First-principles data

Pd5Ge (C2/m), Ag substituting for Pd (next to 2 Ge and 9 Pd), 1 in 30 by PET-MAD-S 1.6 (machine-learned potential) -> substitution energy 0.57 eV
Ga2AlNP2 (Cm), Zn substituting for Ga (site 1 of 4), 1 in 12 by PET-MAD-S 1.6 (machine-learned potential) -> substitution energy 0.29 eV
Sc4Sb3Se (Cmmm, No. 65), tin on the antimony site (Sn_{Sb}) (site 1 of 2), 1-in-12 replacement by PET-MAD-S 1.6 (machine-learned potential) -> substitution energy 1.07 eV
Heusler NbRu2Al, manganese on the niobium site (Mn_{Nb}), 1-in-8 replacement by r²SCAN -> substitution energy 0.99 eV
Pb5S2SeTe2 (C2, No. 5), bromine on the sulfur site (Br_{S}) (site 1 of 2), 1-in-6 replacement by PET-OMAD-S (machine-learned potential) -> substitution energy -0.36 eV
A15 V3Ge (Pm-3n, No. 223), tin on the vanadium site (Sn_{V}), 1-in-24 replacement by r²SCAN+rVV10 -> substitution energy 1.22 eV
In4Ga3Sb7 (indium gallium antimonide) (Cm, No. 8), germanium on the indium site (Ge_{In}) (site 1 of 4), 1-in-12 replacement by r²SCAN+D3(BJ)-ATM (remark: doubtful) -> substitution energy 0.96 eV
Cr3Ge (Pm-3n), Al substituting for Ge, 1 in 8 by r²SCAN -> substitution energy 0.07 eV
hexagonal diamond Si (P63/mmc, No. 194), substitutional copper dopant (Cu_{Si}), 1-in-72 replacement by vdW-DF-C09 (remark: doubtful: it includes the strain energy of another functional's geometry) -> substitution energy 1.82 eV
Cd2Hg2SeTe3 (Pm), Ag substituting for Cd (next to 1 Se and 3 Te), 1 in 8 by GAM (remark: doubtful: it includes the strain energy of another functional's geometry) -> substitution energy 1.26 eV
NbTe3 (niobium telluride), zirconium on the niobium site (Zr_{Nb}) in a sheet, 1-in-8 replacement by r²SCAN -> substitution energy -1.20 eV
rhombohedral BaBiO3 (R-3), Pb substituting for Bi (site 1 of 2), 1 in 6 by LDA (remark: doubtful: it includes the strain energy of another functional's geometry) -> substitution energy 0.41 eV
B2 TiCo (Pm-3m, No. 221), lead on the cobalt site (Pb_{Co}), 1-in-16 replacement by r²SCAN+rVV10 (remark: doubtful: it includes the strain energy of another functional's geometry) -> substitution energy 2.18 eV
In2Al2PSb3 (P1, No. 1), germanium on the antimony site (Ge_{Sb}) (site 2 of 3), 1-in-12 replacement by r²SCAN -> substitution energy 0.91 eV
Hf2Ti3N4 (P-3m1), Mn substituting for Ti (3-fold site), 1 in 12 by r²SCAN -> substitution energy 1.48 eV
In5Ga3Se4S4 (P1, No. 1), iodine on the selenium site (I_{Se}) (site 2 of 4), 1-in-8 replacement by vdW-DF3-opt2 (remark: doubtful: it includes the strain energy of another functional's geometry) -> substitution energy 0.92 eV